First-principles data

formula, space group, system, functional, remark, result, measured
antifluorite Li2O, -, +3% uniaxial strain along [001], PBEsol+D3(BJ), -, lowest zone-centre optic mode frequency (negative when imaginary) 470.9 cm-1, -
In3Mg, "I4/mmm, no. 139", on the lattice of TiIn3, PET-OMAD-S (machine-learned potential), -, lowest zone-centre optic mode frequency (negative when imaginary) 73.28 cm-1, -
montroydite (HgO), "Pnma, no. 62", -1% biaxial strain in the (001) plane, PBEsol+D3(BJ), doubtful: it relaxed to a cell whose proportions differ from the given one's by over 8%, lowest zone-centre optic mode frequency (negative when imaginary) 43.52 cm-1, -
SrSnSSe, P4/mmm, on the lattice of SrPbSSe, r2SCAN meta-GGA, -, lowest zone-centre optic mode frequency (negative when imaginary) -141.8 cm-1, -
MgCs2SiTe4, "I-42m, no. 121", -, PET-OMat-S (machine-learned potential), -, lowest zone-centre optic mode frequency (negative when imaginary) 32.93 cm-1, -
Al4AsSb3, P3m1, -, DFT-LDA, -, lowest zone-centre optic mode frequency (negative when imaginary) 40.57 cm-1, -
Nb2P3, "P-6m2, no. 187", -, MACE-MPA-0 (machine-learned potential), -, lowest zone-centre optic mode frequency (negative when imaginary) 108.6 cm-1, -
Al4AsO3, "I4/mmm, no. 139", -, r2SCAN meta-GGA, -, lowest zone-centre optic mode frequency (negative when imaginary) -376.1 cm-1, -
YLaGeSe, "R3m, no. 160", -, DFT (PBEsol), -, lowest zone-centre optic mode frequency (negative when imaginary) 111.9 cm-1, -
SbNS2F6, "C2/m, no. 12", at 3 GPa, rVV10, -, lowest zone-centre optic mode frequency (negative when imaginary) 68.41 cm-1, -
InV2, "I4/mmm, no. 139", -3% biaxial strain in the (001) plane, PET-MAD-S 1.6 (machine-learned potential), -, lowest zone-centre optic mode frequency (negative when imaginary) 172.4 cm-1, -
TiZrN2O, "C2/m, no. 12", -, SevenNet-0 (machine-learned potential), -, lowest zone-centre optic mode frequency (negative when imaginary) 102.2 cm-1, -
BaTiF6, Cmme, -, HSE06 hybrid DFT, doubtful: two programs disagree under PBEsol, lowest zone-centre optic mode frequency (negative when imaginary) -169.2 cm-1, -
AgZr4InC2, P-6m2, -, PET-MAD-S 1.6 (machine-learned potential), -, lowest zone-centre optic mode frequency (negative when imaginary) 44.48 cm-1, -
CoFeSrSi2, "I-4m2, no. 119", +1.5% biaxial strain in the (001) plane, HSE06 hybrid DFT, -, lowest zone-centre optic mode frequency (negative when imaginary) 141.7 cm-1, -
TiZrSr2N4, "P4mm, no. 99", on the lattice of Ba2ZrTiN4, DFT (PBEsol), -, lowest zone-centre optic mode frequency (negative when imaginary) 70.76 cm-1, -
B2Se3, "Cmc21, no. 36", -, r2SCAN meta-GGA, -, lowest zone-centre optic mode frequency (negative when imaginary) 95.57 cm-1; average high-frequency dielectric constant 7.811; orientationally averaged refractive index in the long-wavelength limit 2.795, -
BaTiO3, R-3, -, r2SCAN meta-GGA, -, lowest zone-centre optic mode frequency (negative when imaginary) 110.0 cm-1; average high-frequency dielectric constant 4.523; orientationally averaged refractive index in the long-wavelength limit 2.127; birefringence Δn (ne − no) -0.146, "BaTiO3 (P4mm): electronic permittivity = 5.8 (from n squared), size of the birefringence = 0.07 (single crystal); BaTiO3 (perovskite, P4mm): refractive index = 2.4"
AlGaAg2Se4, "I-4, no. 82", -, r2SCAN meta-GGA, -, lowest zone-centre optic mode frequency (negative when imaginary) 26.36 cm-1; direction-averaged lattice contribution to the thermal conductivity at room temperature 0.911 W/mK; in-plane (⊥ c) lattice thermal conductivity at room temperature 0.972 W/mK; phonon thermal conductivity along the c-axis at room temperature 0.789 W/mK; average κL at room temperature (isotopically pure) 0.914 W/mK, -
Ga4InP3Sb2, "R3m, no. 160", on the lattice of InGa4As3Sb2, SevenNet-l3i5 (machine-learned potential), -, lowest zone-centre optic mode frequency (negative when imaginary) 37.73 cm-1, -
Zn3Hg2MgS6, "P3m1, no. 156", -, PET-MAD-S 1.6 (machine-learned potential), -, lowest zone-centre optic mode frequency (negative when imaginary) 21.06 cm-1, -
AgCaSrSb, "F-43m, no. 216", -, PET-OMAD-S (machine-learned potential), -, lowest zone-centre optic mode frequency (negative when imaginary) 62.33 cm-1, -
NaHS, "I4/m, no. 87", -, r2SCAN meta-GGA, -, lowest zone-centre optic mode frequency (negative when imaginary) 38.74 cm-1; average high-frequency dielectric constant 3.248; orientationally averaged refractive index in the long-wavelength limit 1.802; birefringence Δn (ne − no) -0.086, -
RbBrCl2, "R-3m, no. 166", -, HISS, -, lowest zone-centre optic mode frequency (negative when imaginary) 47.29 cm-1, -
Mg6SO3Se2, "P1, no. 1", +1% biaxial strain in the (100) plane, DFT (PBEsol), -, lowest zone-centre optic mode frequency (negative when imaginary) 64.48 cm-1; average high-frequency dielectric constant 4.530; orientationally averaged refractive index in the long-wavelength limit 2.128, -
Cd5ZnMgTe7, "Cm, no. 8", at 3 GPa, DFT (PBEsol), -, lowest zone-centre optic mode frequency (negative when imaginary) 20.46 cm-1, -
Pd5Mg, "Cmmm, no. 65", -1.2% biaxial strain in the (001) plane, EAM (force field), -, lowest zone-centre optic mode frequency (negative when imaginary) 102.2 cm-1, -
RbK4CuSb2, R-3m, -, PBEsol+D3, -, lowest zone-centre optic mode frequency (negative when imaginary) 37.15 cm-1, -
InIrTaLi, "F-43m, no. 216", -, PET-OMat-S (machine-learned potential), -, lowest zone-centre optic mode frequency (negative when imaginary) 143.8 cm-1, -
Ir2Zr2Ca, "I4/mmm, no. 139", +3% biaxial strain in the (001) plane, r2SCAN meta-GGA, -, lowest zone-centre optic mode frequency (negative when imaginary) 95.88 cm-1, -
Heusler GaCo2Fe, -, -1.5% uniaxial strain along [111], CHGNet 0.3.0 (machine-learned potential), -, lowest zone-centre optic mode frequency (negative when imaginary) 128.7 cm-1, -
Rh, R-3m, -, r2SCAN meta-GGA, -, lowest zone-centre optic mode frequency (negative when imaginary) 117.4 cm-1, -